Computed values

rev-vdW-DF2 predicts that Bi substitutional at the Ga site of freestanding single-layer GaS (remark: such values missed their lab check) has a transition level above valence band (+2/+1) of -0.27 eV, a transition level below conduction band (+2/+1) of 2.70 eV, a transition level relative to the vacuum level (+2/+1) of -6.72 eV, a transition level above valence band (+1/0) of 0.23 eV, a transition level below conduction band (+1/0) of 2.20 eV and a transition level relative to the vacuum level (+1/0) of -6.22 eV.

ωB97M-V//ωB97X-D3(BJ) gives gaseous ZnMe2(OMe2) (name: (dimethyl ether)dimethylzinc) a change in the cation's energy on relaxing from the neutral's geometry of -0.86 eV.

PBEsol + Boltzmann transport with a constant mean free path gives Hf3Sb (I-4) (r2SCAN structure) (remark: not checked against measurements) a transverse orbital magnetoresistance Δρ/ρ (averaged over three axes, with field times mean free path at 100 T nm) of 2.7 %, a transverse orbital magnetoresistance Δρ/ρ (averaged over three axes, with field times mean free path at 1000 T nm) of 76 %, a longitudinal orbital magnetoresistance Δρ/ρ (averaged over three axes, with field times mean free path at 100 T nm) of 1.2 % and a longitudinal orbital magnetoresistance Δρ/ρ (averaged over three axes, with field times mean free path at 1000 T nm) of 23 %.

RPBE on r²SCAN+rVV10 geometries predicts that Sn adatom on suspended graphene with a 5-7 tilt grain boundary (misorientation angle 21.8°) (remark: the same calculation in r2SCAN+rVV10 missed its lab check) has a binding energy (at its deepest site, against the free atom, positive if bound) of 0.42 eV, an energy relative to the free atom (at the transition state for passing through) of 6.91 eV, an energy relative to an adatom on the pristine sheet (at its deepest site) of -0.45 eV and an energy relative to an adatom on the pristine sheet (at the transition state for passing through) of 6.88 eV.

transition-state theory on HSE06-D3(BJ)//r²SCAN+rVV10 predicts that the reaction [C4H9S]* + MoO2Cl2 → Cl* + [C4H9S]MoO2Cl at a full inhibitor layer of butanethiol (bound by BuSH + OH* → C4H9S* + H2O; 2.7 per nm²) on a-TiO2 with a surface OH coverage of 4.1 per nm² (surface cell area 1.46 nm², p = 10 Pa) (remark: not checked against measurements; in the adsorbed product the ligand only bridges to the surface; no saddle was found; one patch of a glass that a learned potential made; the products lie above the transition state; with estimated vibrations) has a log10 of the net rate per site in s⁻¹, ignoring competing reactions (250 °C) of 3.2, a log10 of the net rate per site in s⁻¹, ignoring competing reactions (400 °C) of 3.9 and a log10 of the net rate per site in s⁻¹, ignoring competing reactions (550 °C) of 4.0.

r²SCAN-D4//ωB97X-D3(BJ) predicts that the gas-phase dissociative electron attachment e⁻ + nPrCOOH → CH2C(O)OH⁻ + C2H5 (parent molecule: butyric acid) (remark: not checked against measurements) has a thermochemical threshold energy at 0 K of 1.61 eV.

r²SCAN+rVV10 on rescaled rev-vdW-DF2 geometries gives Al in place of one Ti atom 2.2 Å below the Ti(0001) surface (remark: the same calculation in rev-vdW-DF2 missed its lab check on pure metals; magnetic, but relaxed without spin) a substitution energy (Al taken from solid Al, Ti returned to solid Ti) of -0.94 eV and a segregation energy (from the like site 4.5 Å deep, negative if this site is favored) of 0.14 eV.

r²SCAN+rVV10//rev-vdW-DF2 gives the reaction Cu(hfac)* → Cu* + hfac* on Cu(111) (hfac: hexafluoroacetylacetonate) (remark: this method puts whole depositions too far uphill) a reaction energy (each species adsorbed separately) of 0.56 eV.